ωB97X-D3(BJ) gives gaseous SeOBr⁺ (singlet, cation of: bromooxoselenium) a harmonic wavenumber of normal mode 1 of 3 in order of increasing frequency of 257 cm-1, a harmonic wavenumber of normal mode 2 of 3 in order of increasing frequency of 377 cm-1 and a harmonic wavenumber of normal mode 3 of 3 in order of increasing frequency of 1110 cm-1.